- AlB2-type ZrB2 [P6/mmm], Gd substituting for Zr, 1 in 8: PBEsol ΔE_sub 1.73 eV
- L12 Co3V, Mo_V defect, substituted fraction x = 1/8: optB88-vdW (remark: doubtful: it includes the strain energy of another functional's geometry) ΔE_sub 0.66 eV
- tetragonal Al3GaSc2N6 [P4mm, No. 99], Ca_Sc defect (site 1 of 2), substituted fraction x = 1/8: r2SCAN+SOC ΔE_sub 4.48 eV
- B1 InN, Hg_In defect, substituted fraction x = 1/16: PET-OMAD-S (machine-learned potential) ΔE_sub 2.67 eV
- Ag2SnSSe2 [Cm], Cd substituting for Ag, 1 in 12: r2SCAN+SOC (remark: doubtful: it includes the strain energy of another functional's geometry) ΔE_sub -0.50 eV
- Cd4SiSe6 [Cc], In substituting for Si, 1 in 4: r2SCAN+D4 (remark: doubtful: it includes the strain energy of another functional's geometry) ΔE_sub 1.57 eV
- BaAu6Si8 [R-3], Ge substituting for Si (6-fold site), 1 in 16: MS-B86bl (remark: doubtful: it includes the strain energy of another functional's geometry) ΔE_sub 0.13 eV
- hexagonal Nb2BGe [P6_3/mmc, No. 194], Ga_Ge defect, substituted fraction x = 1/8: AM05 (remark: doubtful: it includes the strain energy of another functional's geometry) ΔE_sub 0.21 eV
- orthorhombic Ga2SrO4 [Ama2, No. 40], F_O defect (site 1 of 3), substituted fraction x = 1/24: HSE06 ΔE_sub 1.35 eV
- hexagonal Rh3BaGe2 [P6/mmm, No. 191], Sr_Ba defect, substituted fraction x = 1/6: PBEsol ΔE_sub -0.17 eV
- La3MnGaS7 [P63], Se substituting for S (site 1 of 3), 1 in 14: HSE06 (remark: not the ground state) ΔE_sub 0.39 eV
- HfRh6Sn [P4/mmm], Pb substituting for Sn, 1 in 4: r2SCAN ΔE_sub 1.11 eV
- trigonal V3Ta2TiC3 [P3m1, No. 156], W_V defect (site 1 of 3), substituted fraction x = 1/12: optB86b-vdW (remark: doubtful: it includes the strain energy of another functional's geometry) ΔE_sub 0.31 eV
- Zr2MoRh [P4/mmm], W substituting for Mo, 1 in 8: r2SCAN ΔE_sub 0.37 eV
- hexagonal Al2Cu4HfCa [P-6m2, No. 187], W_Hf defect, substituted fraction x = 1/4: HSE06 ΔE_sub 2.35 eV
- Cr3Ir [Pm-3n], Ru substituting for Cr, 1 in 24: HSE06 ΔE_sub -1.31 eV
- tetragonal Pt12CrMg3 [P4/mmm, No. 123], Ca_Mg defect (site 1 of 2), substituted fraction x = 1/6: PET-OMat-S (machine-learned potential) ΔE_sub 0.28 eV
- rhombohedral MoCa3O6 [R-3, No. 148], vanadium substituting for Mo (site 2 of 2), substituted fraction x = 1/4: HSE06 ΔE_sub 1.83 eV
- TiPo [P63/mmc], Mn substituting for Ti, 1 in 18: PBEsol ΔE_sub 1.00 eV
- Ba2N2At [P-1], Eu substituting for Ba, 1 in 12: r2SCAN (remark: doubtful: it includes the strain energy of another functional's geometry) ΔE_sub -0.09 eV
- rhombohedral ZnPtSrBa [R3m, No. 160], K_Sr defect, substituted fraction x = 1/7: PET-OMAD-S (machine-learned potential) ΔE_sub 0.85 eV
- rhombohedral Cd5S3Te2 [R3m, No. 160], I_S defect (site 2 of 3), substituted fraction x = 1/12: vdW-DF3-opt1 (remark: doubtful: it includes the strain energy of another functional's geometry) ΔE_sub 0.64 eV
- monoclinic SnPbSSe [Cm, No. 8], P_Se defect (next to 2 Pb and 3 Sn), substituted fraction x = 1/6: N12 (remark: doubtful: it includes the strain energy of another functional's geometry) ΔE_sub 1.63 eV
- tetragonal AgNiCaGe [P4/nmm, No. 129], Ga_Ge defect, substituted fraction x = 1/8: PBEsol ΔE_sub 0.39 eV
- tetragonal SnGaAg2Se4 [I-4, No. 82], Mn_Ag defect (site 1 of 2), substituted fraction x = 1/10: TM (remark: doubtful: it includes the strain energy of another functional's geometry) ΔE_sub -0.69 eV
- monoclinic Hf5C3Sn2 [C2/m, No. 12], P_C defect (site 2 of 2), substituted fraction x = 1/9: PBEsol (remark: doubtful) ΔE_sub 0.56 eV
- α2-AlTi3, Rh_Al defect, substituted fraction x = 1/6: HSE06 (remark: doubtful: it includes the strain energy of another functional's geometry) ΔE_sub 0.60 eV
- Zn2SiO4-II, vanadium substituting for Si, substituted fraction x = 1/4: PBEsol ΔE_sub 2.09 eV
- scheelite-type MoBaO4, Pd_Mo defect, substituted fraction x = 1/4: r2SCAN+rVV10 ΔE_sub 11.46 eV
- tetragonal AuScBa [P4/nmm, No. 129], Hf_Sc defect, substituted fraction x = 1/8: r2SCAN+SOC ΔE_sub 0.66 eV
- two-layer pseudowollastonite (CaSiO3), vanadium substituting for Si (site 1 of 2), substituted fraction x = 1/6: HSE06 ΔE_sub 1.31 eV
- monoclinic SnHgCu2S3Te [Cm, No. 8], As_S defect (site 2 of 2), substituted fraction x = 1/12: SevenNet-0 (machine-learned potential) ΔE_sub 0.54 eV